r²SCAN+rVV10 predicts that Zn2MnWS6 (C2/m) has a formation energy per atom of -0.64 eV per atom.

HSE06 predicts that FeBeSi (Pnma) has a calculated E_gap of 1.58 eV.